formula  space group  case  functional  remark  result
gaseous MoO(NH2NH)Cl2  -  -  ωB97M-V//ωB97X-D3(BJ)  -  spin multiplicity M of the ground electronic state 2
hydroxylated (001) face of anatase-phase TiO₂ bearing 4.7 terminal OH groups per square nanometer  -  C atom (bonded to 2 H and 2 C) of intact adsorbed EtCOOH, θ = 0.78 nm⁻²  PBEsol ΔSCF on r2SCAN+rVV10 geometries  not checked against measurements; the real surface's full reconstruction is left out  core-level C 1s binding-energy shift (relative to C bonded to 2 H and 2 C in gaseous EtCOOH) -0.59 eV
clean Co(0001)  -  ordered monolayer of the carboxylic acid C7HF5O2 (R-COOH → RCOO* + ½ H2, R = pentafluorophenyl), areal density 3.17 nm⁻², 2-molecule supercell  BEEF-vdW on rev-vdW-DF2 geometries  not checked against measurements; uncertain by about 0.2 μB  adsorbate-induced shift in the spin moment of the FM slab 0.0 μB per molecule
α-cristobalite SiO2(101) with 4.9 single silanols per nm²  -  loss peak (mostly the umbrella of CH3 bonded to Si) in the infrared difference spectrum (after less before, reacting groups only, field normal to the surface, 20 cm-1 line width) of the step O-SiMe3* + ZrCp(NMe2)3 → O-Zr(C5H5)(NMe2)2* + SiMe3(NMe2) (earlier: SiMe3(NMe2) binds at O-H and loses NMe2 as HNMe2), 1.6 nm² cell  r2SCAN+rVV10  not checked against measurements; the product may have lower forms  decrease in IR intensity per cell (single-line equivalent, matched by peak height) 15 km/mol
amorphous multicomponent oxide with In, Ga and Zn cations in a mole ratio of 1:3:2  -  In atom (with a share of the trapped electrons; neighbours O at 2.15, 2.26, 2.30, 2.37 and 2.62 Å; nearest metal In at 2.90 Å; 2.84 Å from the defect) at interstitial H (charge -1; as a hydroxyl; nearest metals Zn at 2.6 Å, Zn at 2.7 Å, Ga at 2.7 Å, In at 2.8 Å and Ga at 2.9 Å)  DFT-r2SCAN  such values missed their lab check, which had only other elements; a learned potential made the glass; metals trap two of the electrons, and in HSE06 such forms are almost never as stable as charge +1  C_Q(¹¹⁵In) -308 MHz; asymmetry ηQ of the quadrupole coupling tensor 0.71
fluorinated monoclinic HfO₂(1̄11) with a surface F density of 18.3 × 10¹⁴ cm⁻²  -  surface Hf atom (bonded to 5 F and 3 O, and to N of the adsorbate; 1.6 Å below the adsorbate-free surface's top heavy atom) beside intact adsorbed N2H4, θ = 0.76 nm⁻²  r2SCAN ΔSCF on r2SCAN+rVV10 geometries  its lab check passed, but had no case like this; the surface is metastable, as it has a lower form; its calibration, in a metal, may not carry over; a bond of the surface opens; less sure for a transition metal in a compound  Hf 4f7/2 core ionization energy (relative to the vacuum level of the surface with no adsorbate, calibrated using one experimental peak) 24.82 eV
O-doped AlN (P63mc, 2.78% of N sites substituted, 1.3×10²¹ cm⁻³)  -  neutral dopants in a periodic supercell, undoped r2SCAN lattice parameters, without SOC  HSE06 on r2SCAN geometries  this method missed its lab check  calculated change in Eg on adding as many electrons to the undoped host in jellium -0.101 eV
wurtzite AlN  -  B–Sc defect pair (B_Al–Sc_Al), charge -1, spin 1/2, about C1 symmetry, nucleus: Sc with 5 N at 2.08 to 2.86 Å, part of the defect and with the most spin  r2SCAN on HSE06 geometries  not checked against measurements  CQ(⁴⁵Sc) -21.2 MHz
θ-TaN  -  Mo–vacancy defect pair (Mo_Ta–V_Ta), in the lowest-energy configuration along its migration path  RPBE  a rival form or path lies close; not checked against measurements  minimum principal component of the elastic dipole tensor (positive = expansive) -23.4 eV; intermediate principal elastic dipole component (sign convention: positive = expansive) -5.9 eV; highest principal component of the elastic dipole tensor, P_max (positive for expansion of the host) -5.6 eV
amorphous In-Zn-O with In:Zn = 1:3  -  O atom (bonded to 3 In and 1 Zn; 3.12 Å from the defect) at an O vacancy (charge +2; the missing O was bonded to 1 In and 3 Zn; nearest metals Zn at 2.1 Å, Zn at 2.1 Å, In at 2.5 Å, Zn at 2.8 Å and In at 3.3 Å)  LAK on r2SCAN geometries  such values missed their lab check; a learned potential made the glass  electric quadrupole coupling constant C_Q of the O-17 nucleus 2.25 MHz
protonolysis reaction Hf(OH)₃I(g) + H₂O(g) → Hf(OH)₄(g) + HI(g)  -  -  ωB97X-D3(BJ)  -  activation entropy at 298 K and 1 bar relative to the separated reactants on the singlet surface -140.7 J/(mol K); zero-point energy correction to the activation enthalpy from separated reactants (singlet pathway) -9.2 kJ/mol
h-BN  -  N vacancy, total magnetic moment 0 μB for q = +1 and 1 μB for q = 0  DFT-HSE06  such barriers missed their lab check, and real ones can be far lower  classical thermal barrier for hole capture from the 1D configuration-coordinate model, starting charge state 0 2.06 eV; Marcus activation energy for hole capture by the defect in charge state 0 2.40 eV
SiH3SiH2 adsorbed on Mo(321) precovered with 3.6 N(CH3)2 per nm²  -  1.11 nm² cell  rev-vdW-DF2  this method missed its lab check on clean surfaces; an adsorbed state may be short-lived  formation energy ΔEf with respect to gaseous SiH₄ and H₂ -0.81 eV
(V_O + F) near the interface of GaN(0001) with overlying Al₂O₃  -  depth 1.1 Å in a-Al₂O₃ from interface 2 with the N face (0001̄) of GaN  DFT-r2SCAN  one site in one model; the defect moves or rebonds away from this site; not checked against measurements  E_bind(F) referenced to F interstitial 5.2 Å deep in a-Al₂O₃, EF = (EV + EC)/2 of GaN, positive for binding 2.70 eV; F binding energy (positive if bound) relative to interstitial F 5.2 Å into amorphous Al₂O₃, Fermi level at the CBM of GaN 0.33 eV
the aqueous cleavage of the Si-O bond of Si(GeH3)3-OH (a cluster model of SiGe) by F⁻  -  3 further explicit waters, etchant at 1 mol/L, associative path  ωB97M-V/C-PCM//B3LYP-D4  this method missed its lab check; the change with temperature is unreliable  log10(k_Eyring/s⁻¹) per bond at 80 °C with 1 mol/L etchant -0.9
amorphous InGaZnO4 (cooled at 3 K/ps)  -  O atom (neighbours Ga at 1.84 Å (which has 4 O), Ga at 1.86 Å (4 O), In at 2.16 Å (5 O)), defect-free, quenched sample 6, 1 eV broadening, energy scale calibrated to ZnO's measured peak  r2SCAN with half a core hole  such values missed their lab check; a learned potential made the glass  O K-edge XANES onset energy at σ = 0.25 Mb 532.55 eV; center of mass of the O K-edge XAS spectrum between 528 and 548 eV 539.12 eV; O K-edge XANES peak energy (peak 1 of 2) 535.6 eV; O K-edge NEXAFS peak energy (2nd peak out of 2) 539.2 eV
monoclinic ZrO2  P21/c  Ta on Zr's site next to interstitial O, charge -1, atom: O with 1 Ta at 2.02 Å, 2 Zr at 2.16 to 2.25 Å and 5 O at 2.31 to 2.60 Å, part of the defect  DFT-r2SCAN  -  ground-state q_Bader(O) -1.23 e
intact Al–O bond near the interface of amorphous Al₂O₃ on a SnO(001) substrate  -  0.4 Å into the amorphous Al2O3 from interface 1, total charge 0, reaction: Al-O + H2 → Al-H + H-O  HSE06+D3(BJ)  one path at one site in one model; an end point may not be fully relaxed; may include a change elsewhere in the stack; the products have a lower arrangement; not checked against measurements  activation energy for the reverse reaction, Ea,r 0.39 eV; energy of the final state relative to the initial state -0.03 eV
rutile GeO₂  P4₂/mnm  substitutional Os on the Ge site, charge +1, spin 3/2, about D2h symmetry, nucleus: Ge with 6 O at 1.87 to 1.95 Å, 3.48 Å from the atom with the most spin, mean of 4 alike  DFT-HSE06  the ground state is unsure; the isotropic part lacks core polarization  ⁷³Ge A-tensor principal component with the smallest absolute value -1.06 MHz; ⁷³Ge principal hyperfine coupling constant of intermediate magnitude -1.07 MHz; ⁷³Ge A-tensor eigenvalue of largest magnitude -1.47 MHz
cubic Au  Fm3̄m  substitutional Hf (Au site) at the 1/2⟨110⟩ dislocation of 60° character, b = 1/2⟨110⟩, line direction ⟨110⟩, slip plane (111), defect spacing of 8.7 Å along the line  DFT-PBEsol  -  shortest interatomic distance to Hf in the bulk crystal 2.87 Å; Löwdin partial charge of Hf in bulk material -0.19 e
W(110) with one threefold-site O atom per two top-layer W atoms (2×1 periodicity)  -  C atom (in CO; bonded to O, and to 3 W of the surface) of reacted Mo(CO)6 (split into C5MoO5 (on O) and CO (on W)), θ = 0.88 nm⁻²  RPBE ΔSCF on r2SCAN+rVV10 geometries  not checked against measurements; other products may be lower  C 1s core-level shift (work function of the adsorbate-free surface added) with respect to C bound to O and Mo in gaseous molybdenum hexacarbonyl -3.13 eV
cubic Y₂O₃  Ia3̄  substitutional Co on the Y site, charge -2, spin 1, on the Y site with 6 O at a mean 2.28 Å, about C1 symmetry, nucleus: Y with 6 O at 2.23 to 2.36 Å, 3.27 Å from the atom with the most spin  PBEsol on HSE06 geometries  hardly checked against measurements for such a metal; the isotropic part lacks core polarization  isotropic HFCC of ⁸⁹Y 2.31 MHz; axial component b of the ⁸⁹Y hyperfine tensor (where A∥ = a + 2b) 0.21 MHz
Ni3Al  Pm-3m  Br trapped at a vacancy of Al, Br next to 12 Ni  RPBE on rescaled r2SCAN geometries  not checked against measurements; run without spin, though r2SCAN would give the crystal moments; the small cell strains the interstitial, raising its energy  binding energy Eb between the vacancy and the Br interstitial (zero-point vibrations omitted, positive if binding is favourable) 4.78 eV; vacancy trap binding energy for the bromine interstitial (attraction positive, r2SCAN ZPVE included) 4.82 eV
Ge(111), with one Cl on each top Ge atom, after adsorbing 21.7 O per nm²  -  removal of one surface atom as GeCl2(g), 1.25 nm² cell  RPBE//r2SCAN+rVV10  not checked against measurements; a rebuilt layer, which a real surface needn't reach; an upper bound  removal energy at the easiest site found, with any ligands taken from the surface 4.14 eV
Sb-substituted α-Ga₂O₃ (R-3c) ([Sb] = 2.6×10²¹ cm⁻³, 6.25% of Ga sites)  -  neutral dopants in a periodic supercell, undoped r2SCAN lattice parameters, without SOC  DFT-r2SCAN  not checked against measurements  calculated average energy of the Sb s in-gap band measured from the valence-band maximum 2.68 eV; calculated Sb s in-gap band minimum above the valence-band edge 2.31 eV; calculated Sb s in-gap band maximum above the valence-band maximum 2.75 eV; electron filling of the in-gap Sb s impurity band 100 %; Sb-projected weight of the Sb s-derived gap state 35 %
hafnium interstitial in amorphous Ru₅₀Ti₅₀  -  geometry-optimized from the largest cavities, site average  DFT-r2SCAN  a learned potential made the glass  net atomic charge of Hf at its resting site from Bader analysis 1.24 e; Bader atomic volume of Hf in the relaxed resting position 14.5 Å³; magnetic moment of Hf at rest 0 μ_B; nearest-neighbor distance of Hf in the relaxed structure 2.61 Å
polar orthorhombic (Pca21) ZrO2 with La on 6.25% of the cation sites and compensating vacancies on 1.56% of the O sites  -  (111) film at 0% biaxial strain, one quasi-random Zr30La2O63 cell, uniform polarization reversal with oxygen crossing the cation planes, through Pbcm  DFT (LDA)  the same calculation in r2SCAN+rVV10 missed its lab check; real films switch at far lower fields  intrinsic coercive field for forward switching, from the steepest slope of the energy path 16.0 MV/cm; intrinsic coercive field from the maximum slope of the switching path, backward 14.8 MV/cm
S added to a Si dangling bond backed by two C and one N, near the interface between nitrided SiO₂ and the (112̄0) face of 4H-SiC  -  0.7 Å from interface 2, 4H-SiC side  DFT-HSE06  one site in one model; the site was built around H, so may be tight; a lower structure may be missing; not checked against measurements  passivation reaction energy (negative if exothermic) exchanging atoms with orthorhombic S8 (Fermi level at mid-gap of 4H-SiC) -0.07 eV; passivation reaction energy (negative if exothermic) from H2S, releasing H2 (Fermi level at mid-gap of 4H-SiC) 0.35 eV
gaseous SiHMe3  -  name: trimethylsilane  G0W0@ωB97X-D3(BJ)//ωB97X-D3(BJ)  -  negative of the energy of occupied level 1 relative to vacuum, counted from the highest, degenerate levels grouped 11.1 eV; negative of the energy of occupied level 2 relative to vacuum, counted from the highest, degenerate levels grouped 11.4 eV; negative of the energy of occupied level 3 relative to vacuum, counted from the highest, degenerate levels grouped 13.7 eV; negative of the energy of occupied level 4 relative to vacuum, counted from the highest, degenerate levels grouped 13.9 eV; negative of the energy of occupied level 5 relative to vacuum, counted from the highest, degenerate levels grouped 14.4 eV; negative of the energy of occupied level 6 relative to vacuum, counted from the highest, degenerate levels grouped 14.7 eV
amorphous In-Zn-O with In:Zn = 1:5  -  Zn atom (bonded to 4 O; 2.44 Å from the defect) at an O vacancy holding two H (charge 0; as two H on metals; the missing O was bonded to 4 Zn; nearest metals Zn at 1.9 Å, Zn at 1.9 Å, Zn at 2.3 Å, Zn at 2.4 Å and Zn at 3.1 Å)  DFT-r2SCAN  such values missed their lab check; a learned potential made the glass  C_Q (e²qQ/h) of ⁶⁷Zn 26.6 MHz; asymmetry ηQ of the quadrupole coupling tensor 0.70
tetragonal Ti₂N  P4₂/mnm  Ir impurity, chemical-potential range limited by precipitation of the pure elements or by vacancies forming spontaneously, without other compounds as competing phases  PBEsol on r2SCAN geometries  the same calculation in r2SCAN missed its lab check  Ti-rich equilibrium activation enthalpy of diffusion via V_Ti, with its most stable site as the zero of energy 5.92 eV; equilibrium Ea for Ti-vacancy-assisted diffusion from the ground-state site, N-rich 3.71 eV
β-PbF₂(111) surface  -  reaction Pb(py)* + 2 F* → Pb vacancy + PbF2(py)(g) (py = pyridine) at a top Pb atom (originally bonded to 7 F), 1.35 nm^2 surface supercell  RPBE//r2SCAN+rVV10  not checked against measurements; the vacancy's form may be peculiar to r2SCAN+rVV10  energy required for desorption of the etch product 2.22 eV